{"compound": "chromic oxide", "system": "(010) thin film, about 8 Å thick", "method": "MS-B86bl", "remark": "not the ground state", "largest spin moment on one atom [μB]": 2.908}
{"compound": "rock-salt hafnium monocarbide", "system": "Re_Hf defect, 1 in 16", "method": "r2SCAN meta-GGA", "lattice constant a [Å]": 4.614, "mean distance from the doped site to its 6 nearest neighbours [Å]": 2.252, "change in volume per atom [%]": -1.703}
{"compound": "CoCuInSc", "space_group": "F-43m, cubic", "system": "neutral In_Cu defect, 32-atom cell, from the pure elements", "method": "BEEF-vdW", "remark": "doubtful: it includes the strain energy of another functional's geometry", "formation energy [eV]": 1.49}
{"compound": "AlAs3Ga2", "space_group": "C2, monoclinic", "system": "(100)-oriented surface, 18.0 Å film", "method": "r2SCAN meta-GGA", "surface energy [J/m²]": 0.81}
{"compound": "N6TaTi5", "space_group": "C2/m, monoclinic", "system": "(010)-oriented surface, 9.0 Å film", "method": "HSE06 hybrid DFT", "work function [eV]": 2.83}
{"compound": "AlNb2", "space_group": "I4/mcm, tetragonal", "system": "neutral V_Al defect, 24-atom cell", "method": "DFT (PBEsol)", "density of states within about 0.4 eV of the Fermi level [states/eV per atom]": 0.832}
{"compound": "calcium titanium oxide", "space_group": "Imma, orthorhombic", "system": "neutral V_Ti defect, 40-atom cell", "method": "DFT (PBEsol)", "remark": "doubtful: the moment doesn't fit the electron count, so bands are partly filled on this k-mesh", "net spin moment of the cell [μB]": 3.778, "largest spin moment on one atom [μB]": 0.451}
{"compound": "CoNi2", "space_group": "C2/c, monoclinic", "system": "(100)-oriented surface, 8.0 Å film", "method": "HSE06 hybrid DFT", "density of states within about 0.2 eV of the Fermi level [states/eV per atom]": 0.237, "spin polarisation near the Fermi level [%]": -27.53, "largest spin moment on one atom [μB]": 2.128}
{"compound": "AgCsF6Pb", "space_group": "P312, trigonal", "method": "GAM", "calculated widest gap near the Fermi level [eV]": 2.660, "calculated gap between filled and empty levels [eV]": 1.608}
{"compound": "As2BaNbRh", "space_group": "I-4m2, tetragonal", "method": "r2SCAN meta-GGA", "calculated band gap [eV]": 0.00}
{"compound": "AlGa2PSb2", "space_group": "P1, triclinic", "system": "As_P defect (next to 3 Al and 1 Ga), 1 in 6", "method": "r2SCAN meta-GGA", "lattice constant a [Å]": 4.193, "lattice constant b [Å]": 8.384, "lattice constant c [Å]": 9.370, "mean distance from the doped site to its 4 nearest neighbours [Å]": 2.523, "change in volume per atom [%]": 0.615}
{"compound": "CdCsInP2", "space_group": "C2/m, monoclinic", "method": "HSE06 hybrid DFT", "formation energy [eV per atom]": -0.35}